Simulation summary

tetragonal Mo5 Pt2 Ti1 in P-4m2, No. 115; DFT-r2SCAN; enthalpy of formation: -0.24 eV/atom
orthorhombic As1 In6 P5 in Pmm2, No. 25; DD-RSH-CAM; calculated lowest direct bandgap: 1.102 eV
hexagonal C1 N4 Ta2 Ti3 in P-6m2, No. 187; PET-OMat-S (machine-learned potential); cell volume per atom: 10.4 Å3/atom
orthorhombic Ir1 La2 Mg4 Pd1 in Amm2, No. 38; DFT-PBEsol (remark: without LO-TO splitting); maximum zone-center phonon frequency (no LO-TO splitting): 261 1/cm